Calculated properties

With r2SCAN+D3(BJ), we obtain for monoclinic AsPSe3 in C2/m a mean electron effective mass of 0.17 electron masses. With MACE-MPA-0 (machine-learned potential), we obtain for the (10-11) surface of LaMn6Sn4Ge2 in P6/mmm (8.1 Å film) a surface energy of 1.07 J/m². Calculations on triclinic PtCu6 in P-1 with DFT-HSE06 yield a theoretical band gap of 0.00 eV. Calculations on tetragonal Ru2Al3 in I4/mmm with PET-MAD-S 1.6 (machine-learned potential) yield a volume of 13.6 Å³ per atom. Calculations on a sheet of HfSnS4 with DFT-HSE06 yield an ionization potential of 7.42 eV. With HSE12s, we obtain for vanadium replacing Pt (next to 3 Pt and 3 Te) in mitrofanovite Pt3Te4 in R-3m (1-in-12 replacement) a density of states within about 0.4 eV of the Fermi level of 0.272 states/eV per atom. With HISS, we obtain for the monoclinic Sr2Ru3O8 (110) surface in C2/m (5.4 Å thick) a net magnetic moment of 0.15 μB per atom. Calculations on a neutral vacancy on the Sr sublattice in monoclinic SrLa2P in Cm (36-atom supercell, elemental reference states) with DFT-PBEsol yield a formation energy of 1.06 eV. Calculations on tetragonal Ta4FeCo in I422 with DFT-r2SCAN yield a density of states within about 0.4 eV of the Fermi level of 0.975 states/eV per atom. Calculations on tetragonal InGa3 in I4/mmm with DFT-PBEsol yield a bulk modulus of 55 GPa. With DFT-PBEsol, we obtain for the hexagonal VW2CN2 (11-20) surface in P-6m2 (5.7 Å thick) a surface energy of 3.44 J/m². Calculations on Pb substituting for W in scheelite-type BaWO4 in I41/a (25% Pb) with DSH (remark: doubtful) yield a theoretical widest gap near the Fermi level of 4.074 eV. Calculations on a neutral Si vacancy in LaAuSi in P63/mmc (24-atom cell, from the pure elements) with DFT-HSE06 (remark: doubtful: it includes the strain energy of another functional's geometry) yield a formation energy of 2.12 eV. Calculations on rhombohedral Mn3Sn2 in R-3m with DFT-r2SCAN (remark: not the ground state; doubtful) yield an elastic constant C44 of 46.17 GPa, a Poisson's ratio (Hill average) of 0.196, a longitudinal speed of sound in a polycrystal of 3.995 km/s, a transverse speed of sound in a polycrystal of 2.457 km/s and an elastic Debye temperature of 302.0 K. Calculations on triclinic Li3AgCd2Ge2Se6Te2 in P1 with PET-OMat-S (machine-learned potential) yield a transverse speed of sound in a polycrystal of 1.739 km/s and an elastic Debye temperature of 192.4 K. Calculations on the post-perovskite CaIrO3 (110) surface (12.1 Å thick) with GAM (remark: doubtful) yield a largest spin moment on one atom of 0.357 μB. Calculations on the hexagonal RhSn (11-20) surface in P6_3/mmc (7.8 Å thick) with DFT (LDA) yield a density of states within about 0.2 eV of the Fermi level of 0.393 states/eV per atom. With SevenNet-0 (machine-learned potential), we obtain for the hexagonal Mg4Pt2InAl (11-20) surface in P-6m2 (6.7 Å thick) a surface energy of 0.80 J/m². With DFT-PBEsol, we obtain for the (001) surface of Sc6Ru5Ag in Immm (20.2 Å film) a surface energy of 2.18 J/m². Calculations on the cubic Li2O (110) surface in Fm-3m (8.1 Å thick) with DFT-r2SCAN yield an ionization potential of 5.08 eV. With r2SCAN+D3(BJ), we obtain for the rhombohedral ZnInPS (11-20) surface in R3m (16.0 Å thick) a surface energy of 0.69 J/m². With DFT-r2SCAN, we obtain for a neutral Al vacancy in KAlC2O6 in R-3 (40-atom cell, from the pure elements) a formation energy of 13.23 eV. Calculations on the tetragonal MgAuZn2 (100) surface in I4/mmm (6.0 Å thick) with DFT-HSE06 yield a work function of 4.10 eV. Calculations on the tetragonal CuFeSb (100) surface in P4/nmm (7.7 Å thick) with DFT-HSE06 yield a work function of 4.42 eV.